formula & system & functional & remark & fundamental frequency in the Morse oscillator model [cm-1] \\
\hline
amorphous SiO2 with 4.1 OH per nm² & band of the O-H stretch of hydrogen-bonded OH bonded to Si (one mode per cell) at the reacting site after the step O-H* + O-HfI3* → (O)2HfI2* + HI (earlier: HfI4 binds at O-H and loses I as HI), 1.5 nm² cell & r2SCAN+rVV10 & such values missed their lab check in r2SCAN+rVV10; one small patch, and a learned potential made the glass; the product may have lower forms; rough for a hydrogen-bonded group & 3338 \\